Crystal, Symmetry, Case, Theory, Remark, Result, measured
MgO, -, "aluminum interstitial, +3 charge state, 1 × 10²⁰ defects per cm³, excluding phonon scattering by free carriers", PBEsol (partly with r2SCAN force constants) + T-matrix and Boltzmann transport, the same calculation in r2SCAN missed its lab check on dopants that give free carriers; the defect's scattering is probably a little low, kL (T = 200 K) 41.2 W/(m K); kL (T = 400 K) 25.0 W/(m K); kL (T = 600 K) 17.8 W/(m K), -
gas-phase dissociative ionization e⁻ + NHEt → NEt + H⁺ + 2 e⁻, -, parent molecule: ethylaminyl radical, B2GP-PLYP-D3(BJ)//ωB97X-D3(BJ), not checked against measurements, thermodynamic threshold energy at 0 K 17.14 eV, -
Lu-doped polar orthorhombic Hf0.5Zr0.5O2 (Pca2₁) with Lu on 6.25% of cation sites and charge-compensating vacancies on 1.56% of O sites, -, "(111)-oriented film at 0% biaxial strain, single Hf15Zr15Lu2O63 special quasirandom structure", r2SCAN+rVV10, -, "volume per cation 33.77 Å^3; average anion off-centring along the polar direction, relative to the fluorite sites 0.272 angstrom; mean of the two in-plane normal stresses (positive in tension) 0.2 GPa", -
Ru(0001) surface with a 1/4 ML p(2×2) oxygen adlayer in hcp hollow sites, -, "surface Ru atom (bonded to 9 Ru, and to O of the adsorbate; 1.2 Å below the adsorbate-free surface's top heavy atom) beside intact adsorbed CO2, θ = 0.99 nm⁻²", RPBE ΔSCF on r2SCAN+rVV10 geometries, -, "Ru 3d5/2 binding energy (referenced to the Fermi level, calibrated to one measured line) 279.60 eV; XPS chemical shift of Ru 3d5/2 from the substrate component -0.39 eV", -
"atomic F adsorbed on TiN(111), with a full layer of O in the places of the next N, and H on one O in three", -, θ = 1.08 nm⁻², r2SCAN+rVV10, an idealized termination; a bond of the surface opens, deformation energy of the surface 2.63 eV; interaction energy between the deformed adsorbate and the deformed surface -6.95 eV; Ec^nl contribution to E_ads 0.05 eV; zero-point vibrational energy difference upon adsorption 0.05 eV; maximum adsorbate vibrational wavenumber (harmonic approximation) 724 1/cm, -
baddeleyite-type HfO2, -, "substitutional nitrogen impurity at the oxygen site, 3-fold Hf-coordinated O site, mean distance 2.08 Å, total magnetic moment 1 μB for q = +6 and 0 μB for q = +5, metastable configuration for q = +5", DD-r2SCAN, "it has rearranged away from the named sites; an unsure charge correction; the host also self-traps holes; such barriers missed their lab check, and real ones can be far lower", classical barrier for hole capture at charge state +5 (configuration-coordinate diagram) 0.14 eV; Marcus barrier for hole capture in charge state +5 0.14 eV, -
the gas-phase dissociation InBr3(OMe2)⁺ → InBr3 + Me2O⁺, -, -, ωB97M-V//ωB97X-D3(BJ), not checked against measurements, E_diss at 0 K 1.29 eV, -
CpH adsorbed on Si-terminated HfSi(210) (axes b < c < a), -, -, r2SCAN+rVV10//rev-vdW-DF2, the same calculation in rev-vdW-DF2 missed its lab check, E_ads (negative if bound) -1.24 eV; formation energy relative to CH4(g) and H2(g) 5.52 eV, -
amorphous InGaZnO4 (cooled at 270 K/ps), -, "O atom (bonded to 2 In and 2 Zn; 2.96 Å from the defect) at interstitial H (charge +1; as a hydroxyl; nearest metals Zn at 2.4 Å, Zn at 2.5 Å, Zn at 2.6 Å, Ga at 2.6 Å and In at 2.6 Å)", LAK on r2SCAN geometries, such values missed their lab check; a learned potential made the glass, ¹⁷O quadrupolar coupling constant C_Q -2.05 MHz, -
added Ti atom in a-TaC, -, "relaxed from the largest voids, site-averaged", r²SCAN, a learned potential made the glass, "Bader charge of Ti at the transition state of the easiest hop 1.44 e; Bader atomic volume of Ti at the saddle point of the lowest-barrier jump 9.5 Å^3; magnetic moment on Ti at the transition state for the lowest-energy-barrier hop 0.0 μ_B; NN distance of Ti (saddle point, lowest-barrier hop) 2.06 angstrom", -
Ni2Si, Pnma, interstitial oxygen diffusion, RPBE on rescaled r2SCAN geometries, not checked against measurements, "Em (3D diffusion, without ZPE) 1.07 eV; Em for 3D diffusion (incl. r2SCAN ZPE) 1.07 eV", -
amorphous In2O3, -, "In atom (neighbours O at 2.03, 2.05, 2.06 and 2.12 Å; nearest metal In at 3.33 Å; 2.32 Å from the defect) at an O vacancy (charge +2; the missing O was bonded to 4 In; nearest metals In at 2.2 Å, In at 2.3 Å, In at 2.3 Å, In at 2.7 Å and In at 3.6 Å)", HSE06 ΔSCF on r2SCAN geometries, "not checked against measurements; a learned potential made the glass; includes a lasting rearrangement of the glass; without the cell's charged background, about 0.2 eV higher per unit of positive charge", ΔEB(In 3d) with respect to the pristine-film In average 0.10 eV, -
Al, Fm-3m, "(112) surface, stepped surface with (111) terraces, unreconstructed", r2SCAN+rVV10 on rescaled PBEsol geometries, not checked against measurements, work function Φ 4.3 eV, Al (Fm-3m): work function 4.25 eV
single Ag atom on freestanding pristine monolayer 1H-MoSe2, -, adatom at its binding site, r2SCAN+rVV10, -, atoms-in-molecules (AIM) charge on Ag 0.19 e; Ag magnetic moment (Hirshfeld) 0.44 μ_B; total magnetic moment 1 μ_B; shortest Ag-Se distance 2.82 angstrom, -
Sn(OH)3-OSn(OH)3 dissolved in water, -, prior to attack on the bond marked by the dash, ωB97M-V/SMD//B3LYP-D4, -, Wiberg bond order between the central Sn and the leaving O 0.71; IAO-derived charge of the tin center 2.04 e; q_IAO(leaving O) -1.03 e; E(HOMO) -11.376 eV; lowest virtual orbital energy εL (possibly a diffuse state) -0.592 eV, -
Pt2Ta, Cmcm, "r²SCAN geometry, cell setting with c < b < a", HSE06 + Boltzmann transport with a constant mean free path, the same calculation in r2SCAN missed its lab check, "low-field ordinary Hall constant at 295 K for a field applied along the a direction (positive if hole-like) 2.46 ×10⁻¹⁰ m³/C; ordinary Hall coefficient R0 at 295 K in a weak field parallel to b (negative for electron-like carriers) 0.253 ×10⁻¹⁰ m³/C; RH (ordinary, B → 0, B ∥ c, T = 295 K, negative if electron-like) 1.56 ×10⁻¹⁰ m³/C; ordinary Hall coefficient R0 in the weak-field limit at 295 K, averaged over directions (negative for electron-like carriers) 1.42 ×10⁻¹⁰ m³/C", -
electron-impact ion-pair formation from gas-phase SiFI giving SiF⁺ and I⁻, -, -, CCSD(T)//ωB97X-D3(BJ), not checked against measurements, thermodynamic threshold energy at 0 K 7.44 eV, -
the reaction AlCpI* → AlI* + (Cp)* on Al-terminated Al3Ti(110), -, -, optB88-vdW//rev-vdW-DF2, this method puts whole depositions too far uphill, reaction energy with each species adsorbed separately 0.36 eV, -
β-Ga2O3, C2/m, "substitutional nitrogen impurity at the oxygen site, charge -1, at a 4-fold site of O, Cs symmetry, local vibrational mode: the only one, mainly a stretch of Ga-N", PBEsol at r2SCAN's lattice, "its lab check passed, but had no case like this; may lie within the host's longitudinal optical band", vibrational frequency in the harmonic approximation 818 1/cm, -
HCl adsorbed on amorphous Ta2O5 with 4.7 OH per nm², -, "coverage 0.79 per nm², intact", r2SCAN+rVV10, "not checked against measurements; one small patch, and a learned potential made the glass; the surface is metastable, as it has a lower form; at best metastable, as a reacted form is lower in r2SCAN+rVV10", adsorption energy E_ads (negative = exothermic) -0.48 eV, -
ScSi, Cmcm, "(111) surface, outer planes as cut: Sc/Si/Si/Sc at depths of 0.0/0.1/1.9/2.0 Å, axes: 4.0 × 9.9 × 3.7 Å", rev-vdW-DF2, not checked against measurements, surface formation energy 2.0 J/m^2, -
V–O bond cleavage on electron attachment to gas-phase VO giving O⁻ and neutral V, -, -, r2SCAN-D4//ωB97X-D3(BJ), not checked against measurements; a ground state's spin is unsure, thermodynamic threshold energy at 0 K 5.64 eV, -
BN, F-43m, "hydrogen interstitial, neutral charge state, 1 unpaired electron, defect concentration 1 × 10²⁰ cm⁻³", PBEsol (partly with r2SCAN force constants) + T-matrix and Boltzmann transport, "the same calculation in r2SCAN missed its lab check; leaves out scattering by the defect's spin or reorientation; from a small supercell, whose images affect the defect strongly", lattice thermal conductivity at 300 K with a boundary scattering length of 20 nm 60.7 W/(m K); lattice thermal conductivity at 300 K with a boundary scattering length of 100 nm 162 W/(m K); lattice thermal conductivity at 300 K with a boundary scattering length of 1000 nm 348 W/(m K), -
"SiClF3/MoSi2(10-11) (hexagonal phase, Si termination)", -, -, rev-vdW-DF2, -, "ΔE_ZPE,ads 0.02 eV; net QTAIM charge on the adsorbate -0.05 e; ΔΦ upon adsorption (1 adsorbate per 1.07 nm²) 0.01 eV; wavenumber of the stiffest harmonic adsorbate mode 965 1/cm", -
polar orthorhombic (Pca21) Hf0.5Zr0.5O2 with Ge on 3.12% of the cation sites and uncompensated vacancies on 1.56% of the O sites, -, "stress-free, one quasi-random Zr16Hf15GeO63 cell, uniform polarization reversal with the polar and spacer layers swapping roles", r²SCAN, not checked against measurements, "energy offset of the reversed-polarization state from the starting state, without dopant migration 15.8 meV per formula unit; Ps along c (ΔP/2) 46.8 μC/cm²", -
Mg_Al substitutional defect at the 180° DW on (21-30) in wz-AlN, -, "IDB* kinked at intervals of 2½ cells, wall step carried by those kinks, +2% equibiaxial strain normal to P, charge -1, areal defect density on the wall of 1 per 82 Å²", LDA on r2SCAN+rVV10 geometries, "not checked against measurements; uncorrected for its images' field, which can attract the wall", "trapping energy of the defect at the domain wall, positive if attractive 0.107 eV; abs(E_domain 1 − E_domain 2) of the defect 0.001 eV", -
zinc-blende AlP, -, "copper interstitial, +1 charge state, 1 × 10²⁰ defects per cm³, excluding phonon scattering by free carriers", r2SCAN + T-matrix and Boltzmann transport, this method missed its lab check on dopants that give free carriers; the defect's scattering is probably a little low, average phonon-defect scattering rate at 1 THz due to force-constant changes only 0.0059 ns⁻¹; average phonon-defect scattering rate at 1.5 THz due to force-constant changes only 0.042 ns⁻¹; average phonon-defect scattering rate at 2 THz due to force-constant changes only 0.20 ns⁻¹; average phonon-defect scattering rate at 3 THz due to force-constant changes only 4.3 ns⁻¹; average phonon-defect scattering rate at 4 THz due to force-constant changes only 25 ns⁻¹; average phonon-defect scattering rate at 6 THz due to force-constant changes only 37 ns⁻¹, -
cyclo[CH2CH2CH2CH2CHCH] adsorbed on Si-terminated C49-TiSi2(021) (axes a < c < b), -, -, rev-vdW-DF2, -, "ΔE_ZPE,ads 0.02 eV; net QTAIM charge on the adsorbate -1.13 e; ΔΦ upon adsorption (1 adsorbate per 1.36 nm²) -0.55 eV; wavenumber of the stiffest harmonic adsorbate mode 2968 1/cm", -
gas-phase dissociative electron attachment e⁻ + SnMeBr2 → SnBr2 + CH3⁻, -, -, B2GP-PLYP-D3(BJ)//ωB97X-D3(BJ), not checked against measurements, thermodynamic threshold energy at 0 K 0.95 eV, -
amorphous oxide with a metal composition of In:Ga:Zn = 1:3:6, -, "O atom (bonded to 2 In and 1 Zn; 3.05 Å from the defect) at an O vacancy (charge +2; the missing O was bonded to 2 In, 1 Ga and 1 Zn; nearest metals In at 2.0 Å, Zn at 2.2 Å, Ga at 2.3 Å, In at 2.7 Å and Zn at 3.3 Å)", HSE06 on r2SCAN geometries, such values missed their lab check; a learned potential made the glass; includes a lasting rearrangement of the glass, ¹⁷O quadrupolar coupling constant C_Q 4.02 MHz, -
Cu(100) with 8.9 F/nm² on the terrace, -, "etch step *CuF + *F → CuF2(g) (the Cu is an adatom, and takes F from the terrace), surface area of 1.01 nm² per cell", rev-vdW-DF2//r2SCAN+rVV10, not checked against measurements; the open-shell product is less sure; the saddle may be that of another motion, "Ea,overall (largest rise from any state to a later one, incl. desorption) 2.56 eV", -
gas-phase dissociative electron attachment e⁻ + SiMe2F → SiMe2 + F⁻, -, -, ωB97M-V//ωB97X-D3(BJ), not checked against measurements, thermodynamic threshold energy at 0 K 2.04 eV, -